First-principles data

We ran DFT-r2SCAN on monoclinic Hf$_4$Co$_2$NiPt [#6] (1 + 1 superlattice) and found that its mean distance from Ni to its 9 nearest neighbours is 2.680 Å and its mean distance from Pt to its 9 nearest neighbours is 2.732 Å.

We ran DFT-r2SCAN on Lu2NiIrAl4 [C2/m, monoclinic] (superlattice with a 2 + 2 repeat) and found that its mean distance from Ni to its 9 nearest neighbours is 2.625 Å and its mean distance from Ir to its 9 nearest neighbours is 2.668 Å.